Simulation summary

According to LAK on r²SCAN geometries, an O atom (bonded to 3 In and 1 Zn; 2.80 Å from the defect) at interstitial H (charge +1; as a hydroxyl; nearest metals Zn at 2.2 Å, In at 2.6 Å, In at 2.7 Å, In at 2.8 Å and In at 2.9 Å) in a-InGaZnO (In:Ga:Zn = 10:1:1) (remark: such values missed their lab check; a learned potential made the glass) has a ¹⁷O quadrupolar coupling constant C_Q of -2.23 MHz.

According to LAK on r²SCAN geometries, an O atom (bonded to 2 In and 1 Ga at 1.82 to 2.14 Å) in amorphous indium gallium oxide with an atomic In:Ga ratio of 1:5 (pristine, quenched model 1) (remark: such values missed their lab check; a learned potential made the glass) has a ¹⁷O quadrupolar coupling constant C_Q of 2.93 MHz.

According to HSE06 on r²SCAN geometries, an O atom (of a hydroxyl; neighbours Ga at 1.89 Å (which has 4 O), Zn at 2.03 Å (4 O); H at 0.984 Å; 0.98 Å from the defect) at interstitial H (charge +1; as a hydroxyl; nearest metals Ga at 2.3 Å, Ga at 2.4 Å, Zn at 2.6 Å, Zn at 2.6 Å and Ga at 2.9 Å) in amorphous InGaZnO4 (remark: such values missed their lab check; a learned potential made the glass) has a ¹⁷O quadrupolar coupling constant C_Q of 7.65 MHz and an EFG asymmetry parameter η of 0.37.

At the r2SCAN meta-GGA level, an O atom (bonded to 1 Ga and 3 Zn; 3.21 Å from the defect) at an O vacancy holding one H (charge +1; as H on metal; the missing O was bonded to 1 In, 1 Ga and 1 Zn; nearest metals Zn at 1.7 Å, Ga at 2.0 Å, In at 2.6 Å, Ga at 3.1 Å and Ga at 3.2 Å) in amorphous In-Ga-Zn oxide (In:Ga:Zn = 1:3:2) (remark: such values missed their lab check; a learned potential made the glass) shows a ¹⁷O quadrupolar coupling constant C_Q of -2.79 MHz and an EFG asymmetry parameter η of 0.85.

According to r²SCAN with semicore states, an O atom (bonded to 1 Ga and 2 Zn at 1.80 to 1.93 Å) (the 3rd highest in coupling of 3 such) in amorphous gallium zinc oxide with an atomic Ga:Zn ratio of 2:1 (pristine, quenched model 2) (remark: such values missed their lab check; a learned potential made the glass) has a ¹⁷O quadrupolar coupling constant C_Q of 5.11 MHz.

According to r2SCAN meta-GGA, an O atom (bonded to 1 In, 1 Ga and 1 Zn; 2.70 Å from the defect) at an O vacancy holding one H (charge +1; as H on metal; the missing O was bonded to 2 Ga and 1 Zn; nearest metals Ga at 1.8 Å, Zn at 1.9 Å, Ga at 2.6 Å, Ga at 2.7 Å and Ga at 3.7 Å) in a-InGaZnO (In:Ga:Zn = 2:1:1) (remark: such values missed their lab check; a learned potential made the glass) has a ¹⁷O quadrupolar coupling constant C_Q of 4.82 MHz and an EFG asymmetry parameter η of 0.58.

At the r2SCAN meta-GGA level, an O atom (bonded to 3 In and 1 Ga; 2.81 Å from the defect) at an O vacancy holding two H (charge 0; as two H on metals; the missing O was bonded to 1 In and 3 Zn; nearest metals Zn at 1.9 Å, Zn at 1.9 Å, In at 2.1 Å, Zn at 2.2 Å and In at 3.6 Å) in a-InGaZnO (In:Ga:Zn = 5:1:6) (remark: such values missed their lab check; a learned potential made the glass; the sign means little, as η is near 1) shows a ¹⁷O quadrupolar coupling constant C_Q of 3.03 MHz and an EFG asymmetry parameter η of 0.94.

According to r2SCAN meta-GGA, an O atom (bonded to 1 In and 3 Zn at 1.88 to 2.34 Å) in amorphous indium zinc oxide with an atomic In:Zn ratio of 1:1 (pristine, quenched model 2) (remark: such values missed their lab check; a learned potential made the glass) has a ¹⁷O quadrupolar coupling constant C_Q of -1.67 MHz and an EFG asymmetry parameter η of 0.56.

At the HSE06 on r²SCAN geometries level, an O atom (bonded to 1 Ga and 3 Zn; 3.53 Å from the defect) at interstitial H (charge -1; as a hydroxyl; nearest metals Zn at 2.3 Å, In at 2.6 Å, Ga at 2.7 Å, In at 2.8 Å and Ga at 2.8 Å) in a-InGaZnO (In:Ga:Zn = 1:1:4) (remark: such values missed their lab check; a learned potential made the glass; it may ionize in a larger cell; metals trap two of the electrons, and in HSE06 such forms are almost never as stable as charge +1) shows a ¹⁷O quadrupolar coupling constant C_Q of 1.95 MHz.

At the HSE06 on r²SCAN geometries level, an O atom (bonded to 2 In and 1 Ga; to 3 In and 1 Ga without the defect; 2.29 Å from the defect) at an O vacancy holding one H (charge +1; as H on metal; the missing O was bonded to 3 In; nearest metals In at 2.0 Å, In at 2.2 Å, In at 2.5 Å, Ga at 3.4 Å and In at 3.4 Å) in amorphous indium gallium oxide with an atomic In:Ga ratio of 1:1 (remark: such values missed their lab check; a learned potential made the glass) shows a ¹⁷O quadrupolar coupling constant C_Q of 4.36 MHz.

At the r2SCAN meta-GGA level, an O atom (bonded to 4 In; 3.01 Å from the defect) at interstitial H (charge +1; as a hydroxyl; nearest metals Zn at 2.3 Å, Zn at 2.6 Å, Zn at 2.7 Å, In at 2.8 Å and In at 2.8 Å) in a-InGaZnO (In:Ga:Zn = 4:2:3) (remark: such values missed their lab check; a learned potential made the glass) shows a ¹⁷O quadrupolar coupling constant C_Q of 1.85 MHz and an EFG asymmetry parameter η of 0.79.

At the LAK on r²SCAN geometries level, an O atom (bonded to 2 In and 1 Ga at 1.93 to 2.19 Å) in amorphous In-Ga-Zn oxide (In:Ga:Zn = 2:1:3) (defect-free, quenched sample 2) (remark: such values missed their lab check; a learned potential made the glass) shows a ¹⁷O quadrupolar coupling constant C_Q of 3.01 MHz.

At the r2SCAN meta-GGA level, an O atom (bonded to 1 In and 3 Zn; 3.73 Å from the defect) at an O vacancy holding one H (charge +1; as H on metal; the missing O was bonded to 1 In, 1 Ga and 2 Zn; nearest metals Ga at 1.9 Å, Zn at 2.0 Å, Zn at 2.4 Å, In at 2.8 Å and Zn at 3.6 Å) in a-InGaZnO (In:Ga:Zn = 1:3:6) (remark: such values missed their lab check; a learned potential made the glass) shows a ¹⁷O quadrupolar coupling constant C_Q of -2.59 MHz and an EFG asymmetry parameter η of 0.45.

At the LAK on r²SCAN geometries level, an O atom (bonded to 1 In and 2 Ga; 2.84 Å from the defect) at interstitial H (charge -1; as H on metal; nearest metals Ga at 1.8 Å, In at 2.0 Å, Ga at 2.8 Å, Ga at 3.0 Å and Ga at 3.2 Å) in a-InGaZnO (In:Ga:Zn = 2:3:1) (remark: such values missed their lab check; a learned potential made the glass; usually not the lowest form at this charge) shows a ¹⁷O quadrupolar coupling constant C_Q of 4.19 MHz.

At the r2SCAN meta-GGA level, an O atom (bonded to 1 In and 3 Zn; 3.86 Å from the defect) at interstitial H (charge +1; as a hydroxyl; nearest metals Zn at 2.5 Å, Zn at 2.5 Å, Zn at 2.6 Å, Zn at 2.6 Å and Zn at 2.6 Å) in amorphous indium zinc oxide with an atomic In:Zn ratio of 1:3 (remark: such values missed their lab check; a learned potential made the glass; includes a lasting rearrangement of the glass) shows a ¹⁷O quadrupolar coupling constant C_Q of -2.42 MHz and an EFG asymmetry parameter η of 0.48.

At the r2SCAN meta-GGA level, an O atom (bonded to 4 Ga; 3.17 Å from the defect) at an O vacancy (charge 0; the missing O was bonded to 3 Ga; nearest metals Ga at 1.5 Å, Ga at 1.7 Å, Ga at 2.0 Å, Ga at 2.8 Å and Ga at 3.1 Å) in amorphous Ga2O3 (remark: such values missed their lab check; a learned potential made the glass; the sign means little, as η is near 1) shows a ¹⁷O quadrupolar coupling constant C_Q of 2.02 MHz and an EFG asymmetry parameter η of 0.94.